Computed values

PBE+D3(BJ) gives substitutional Te on the I site (next to 2 Cd) in tetragonal ordered Cd0.5Hg0.5I2 (P-4m2) (12.5% Te) (remark: doubtful) a M_tot per cell of 1 μB and a largest single-site spin moment (m_max) of 0.375 μB.
WC predicts that substitutional Sc on the Lu site in trigonal LuYO3 (P3m1) (1 in 6) (remark: doubtful: it includes the strain energy of another functional's geometry) has a ΔE_sub of 0.55 eV.
MACE-MPA-0 (machine-learned potential) gives the trigonal ordered Ge0.75Sn0.25 (10-10) surface (P-3m1) (3.6 Å film, hydrogen-capped) an excess energy per unit surface area vs. the bulk and free H2 molecules of 0.235 J m-2.
DFT-PBE gives the (110) surface of LaNiSi (I41md) (4.4 Å film) a density of states within about 0.2 eV of the Fermi energy of 0.872 states/eV per atom.
DFT-PBEsol predicts that substitutional vanadium on the Nb site (site 5 of 7) in orthorhombic ordered Ta0.125Nb0.875N (Pmm2) (14.3% V) has a unit-cell edge length a of 2.937 angstrom, a length of lattice vector b of 5.465 angstrom, a unit-cell parameter c of 10.15 angstrom, a mean dopant-site bond length (CN = 6) of 2.138 angstrom and a change in average atomic volume of -2.259 %.
DFT-PBE predicts that a sheet of GeS has a calculated maximum bandgap in the neighbourhood of the Fermi energy of 1.298 eV and a calculated energy separation between the highest filled and lowest empty states of 1.298 eV.
GLLB-SC predicts that monoclinic MgPb4SnSe2S4 (Pm) (remark: doubtful) has an electron effective mass m* of 0.22 m₀.
DFT-PBE gives the monoclinic ordered W0.5Mo0.5Si2 (1 0 0) surface (C2/m) (4.1 Å film) a density of states within about 0.2 eV of the Fermi energy of 0.767 states/eV per atom.
r²SCAN+D4 gives the (100) surface of alpha-CdSO4 (Pmn21) (6.6 Å film) a calculated energy band gap of 3.51 eV.
DFT-PBEsol gives the trigonal Ca2NH (11-20) surface (P-3m1) (10.4 Å film) a film thickness measured between the outermost atomic centers of 8.500 angstrom and a closest atom–atom distance of 2.170 angstrom.
DFT-PBE predicts that a (10-10) film of BaTaS3 (about 12 Å thick, with O for the outermost S) has a workfunction of 2.53 eV.
PBE+D3(BJ) predicts that a sheet of orthorhombic ordered W0.5Mo0.5Se2 (Pmmn) (2 layers) has a cleavage energy of 0.59 J m-2.
rigid-ion Morse (force field) gives monoclinic MgZnGe2O6 (Cm) a cell volume per atom of 10.9 Å³ per atom.
DFT-PBE predicts that the (10-10) surface of Mg2SnZn3S3Se3 (P31m) (12.1 Å film) has an average nearest-neighbor distance ⟨dNN⟩ of 2.435 angstrom, a film thickness measured between the outermost atomic centers of 11.39 angstrom and a closest atom–atom distance of 2.295 angstrom.
DFT-PBE predicts that the phi-AgIn2 (1 0 1) surface (I4/mcm) (6.7 Å film) has a density of states within about 0.2 eV of the Fermi energy of 0.509 states/eV per atom.
DFT (LDA) gives Cs6Y2ScAs3Se3 (P-62m) (remark: doubtful: it includes the strain energy of another functional's geometry) a formation enthalpy of -0.68 eV per atom.